Computed values

1. a-In–Ga–Zn–O with cation ratio In:Ga:Zn = 3:2:1, O atom (bonded to 1 In, 1 Ga and 2 Zn; to 2 Ga and 1 Zn without the defect; 3.62 Å from the defect) at interstitial H (charge -1; as a hydroxyl; nearest metals Ga at 2.3 Å, In at 2.5 Å, Ga at 2.5 Å, In at 2.6 Å and In at 2.9 Å): HSE06 on r2SCAN geometries (remark: such values missed their lab check; a learned potential made the glass; metals trap two of the electrons, and in HSE06 such forms are almost never as stable as charge +1; includes a lasting rearrangement of the glass) quadrupole coupling C_Q of ¹⁷O 3.16 MHz
2. a-In–Ga–Zn–O with cation ratio In:Ga:Zn = 2:1:2, O atom (bonded to 1 Ga and 3 Zn; 2.77 Å from the defect) at an O vacancy holding one H (charge -1; as H on metal; the missing O was bonded to 1 In, 1 Ga and 1 Zn; nearest metals Ga at 1.8 Å, Zn at 1.9 Å, Zn at 2.5 Å, In at 2.7 Å and Ga at 3.6 Å): LAK on r2SCAN geometries (remark: such values missed their lab check; a learned potential made the glass; it may ionize in a larger cell; metals trap two of the electrons, and in HSE06 such forms are almost never as stable as charge +1) quadrupole coupling C_Q of ¹⁷O -3.48 MHz
3. a-In-Zn-O (cation ratio In:Zn = 2:1), O atom (bonded to 2 In and 1 Zn; 2.87 Å from the defect) at an O vacancy holding two H (charge +2; as one H on metal and a hydroxyl; the missing O was bonded to 4 In; nearest metals In at 1.9 Å, In at 2.4 Å, In at 2.5 Å, In at 2.9 Å and Zn at 3.5 Å): r²SCAN (remark: such values missed their lab check; a learned potential made the glass) quadrupole coupling C_Q of ¹⁷O 5.25 MHz, field-gradient asymmetry η 0.62
4. low-density non-crystalline InGaZnO<sub>4</sub> (mass density 5.24 g/cm³), O atom (bonded to 1 Ga and 2 Zn; to 1 In and 2 Zn without the defect; 2.90 Å from the defect) at an O vacancy holding two H (charge 0; as two H on metals; the missing O was bonded to 1 In, 1 Ga and 1 Zn; nearest metals Ga at 1.7 Å, Zn at 2.0 Å, In at 2.6 Å, Zn at 3.0 Å and In at 3.6 Å): r²SCAN (remark: such values missed their lab check; a learned potential made the glass; includes a lasting rearrangement of the glass) quadrupole coupling C_Q of ¹⁷O 4.00 MHz, field-gradient asymmetry η 0.22
5. amorphous In-Ga-Zn oxide (In:Ga:Zn = 2:3:1), O atom (bonded to 1 In, 1 Ga and 1 Zn at 1.85 to 2.11 Å), defect-free, quenched sample 7: r²SCAN (remark: such values missed their lab check; a learned potential made the glass) quadrupole coupling C_Q of ¹⁷O 3.91 MHz, field-gradient asymmetry η 0.47
6. a-Ga-Zn-O (cation ratio Ga:Zn = 1:1), O atom (bonded to 1 Ga and 3 Zn; 3.87 Å from the defect) at an O vacancy holding one H (charge +1; as H on metal; the missing O was bonded to 2 Ga and 1 Zn; nearest metals Ga at 1.5 Å, Ga at 2.1 Å, Zn at 2.3 Å, Ga at 3.3 Å and Ga at 3.4 Å): HSE06 on r2SCAN geometries (remark: such values missed their lab check; a learned potential made the glass; the sign means little, as η is near 1) quadrupole coupling C_Q of ¹⁷O -2.91 MHz
7. a-In-Ga-O (cation ratio In:Ga = 2:1), O atom (bonded to 4 In; 2.93 Å from the defect) at interstitial H (charge +1; as a hydroxyl; nearest metals In at 2.5 Å, In at 2.6 Å, Ga at 2.6 Å, In at 3.0 Å and In at 3.3 Å): HSE06 on r2SCAN geometries (remark: such values missed their lab check; a learned potential made the glass; the sign means little, as η is near 1) quadrupole coupling C_Q of ¹⁷O 2.20 MHz
8. a-Ga-Zn-O (cation ratio Ga:Zn = 5:1), O atom (bonded to 3 Ga; 3.08 Å from the defect) at interstitial H (charge +1; as a hydroxyl; nearest metals Ga at 2.4 Å, Ga at 2.4 Å, Ga at 2.8 Å, Zn at 2.9 Å and Ga at 3.0 Å): LAK on r2SCAN geometries (remark: such values missed their lab check; a learned potential made the glass) quadrupole coupling C_Q of ¹⁷O 5.33 MHz
9. a-In–Ga–Zn–O with cation ratio In:Ga:Zn = 2:1:3, O atom (bonded to 1 In, 1 Ga and 1 Zn; to 1 In, 1 Ga and 2 Zn without the defect; 2.63 Å from the defect) at an O vacancy holding one H (charge +1; as H on metal; the missing O was bonded to 2 In, 1 Ga and 1 Zn; nearest metals Ga at 1.7 Å, In at 2.2 Å, In at 2.5 Å, Zn at 2.5 Å and Ga at 3.2 Å): r²SCAN (remark: such values missed their lab check; a learned potential made the glass) quadrupole coupling C_Q of ¹⁷O 5.14 MHz, field-gradient asymmetry η 0.41
10. amorphous In-Ga oxide (In:Ga = 3:1), O atom (bonded to 1 In and 2 Ga; 2.85 Å from the defect) at an O vacancy holding two H (charge +2; as one H on metal and a hydroxyl; the missing O was bonded to 2 In and 2 Ga; nearest metals Ga at 1.8 Å, In at 2.4 Å, Ga at 2.4 Å, In at 2.4 Å and Ga at 3.4 Å): r²SCAN (remark: such values missed their lab check; a learned potential made the glass) quadrupole coupling C_Q of ¹⁷O 3.39 MHz, field-gradient asymmetry η 0.35
11. a-In-Zn-O (cation ratio In:Zn = 1:2), O atom (bonded to 1 In and 3 Zn; 2.67 Å from the defect) at an O vacancy (charge 0; the missing O was bonded to 2 In and 2 Zn; nearest metals Zn at 1.7 Å, In at 2.1 Å, In at 2.1 Å, Zn at 2.7 Å and Zn at 3.3 Å): HSE06 on r2SCAN geometries (remark: such values missed their lab check; a learned potential made the glass; it may ionize in a larger cell) quadrupole coupling C_Q of ¹⁷O -2.07 MHz
12. a-In-Zn-O (cation ratio In:Zn = 5:1), O atom (bonded to 3 In and 1 Zn; 2.90 Å from the defect) at an O vacancy holding one H (charge +1; as H on metal; the missing O was bonded to 4 In; nearest metals In at 2.0 Å, In at 2.3 Å, In at 2.5 Å, In at 2.9 Å and Zn at 3.4 Å): HSE06 on r2SCAN geometries (remark: such values missed their lab check; a learned potential made the glass) quadrupole coupling C_Q of ¹⁷O -2.12 MHz
13. a-In–Ga–Zn–O with cation ratio In:Ga:Zn = 4:1:1, O atom (bonded to 3 In; 3.03 Å from the defect) at an O vacancy (charge +2; the missing O was bonded to 3 In and 1 Ga; nearest metals Ga at 2.3 Å, In at 2.6 Å, In at 2.6 Å, In at 2.6 Å and Zn at 2.7 Å): r²SCAN (remark: such values missed their lab check; a learned potential made the glass) quadrupole coupling C_Q of ¹⁷O 4.93 MHz, field-gradient asymmetry η 0.49
14. a-In-Ga-O (cation ratio In:Ga = 1:5), O atom (bonded to 3 Ga; 3.05 Å from the defect) at interstitial H (charge -1; as a hydroxyl; nearest metals Ga at 2.3 Å, Ga at 2.6 Å, In at 2.7 Å, Ga at 2.8 Å and Ga at 3.1 Å): LAK on r2SCAN geometries (remark: such values missed their lab check; a learned potential made the glass; metals trap two of the electrons, and in HSE06 such forms are almost never as stable as charge +1) quadrupole coupling C_Q of ¹⁷O 4.54 MHz
15. amorphous In-Ga-Zn oxide (In:Ga:Zn = 1:4:1), O atom (bonded to 1 In and 2 Ga at 1.86 to 2.13 Å), defect-free, quenched sample 8: HSE06 on r2SCAN geometries (remark: such values missed their lab check; a learned potential made the glass) quadrupole coupling C_Q of ¹⁷O 5.96 MHz
16. amorphous Ga-Zn oxide (Ga:Zn = 1:2), O atom (bonded to 1 Ga and 2 Zn; to 1 Ga and 3 Zn without the defect; 2.76 Å from the defect) at an O vacancy with one H 2.8 Å away (charge -1; as H on metal; the missing O was bonded to 3 Ga; the metals nearest to the vacant site are Ga at 1.5 Å, Ga at 1.6 Å, Ga at 2.5 Å, Zn at 3.3 Å and Zn at 3.7 Å): r²SCAN (remark: such values missed their lab check; a learned potential made the glass; metals trap two of the electrons, and in HSE06 such forms are almost never as stable as charge +1) quadrupole coupling C_Q of ¹⁷O 5.39 MHz, field-gradient asymmetry η 0.57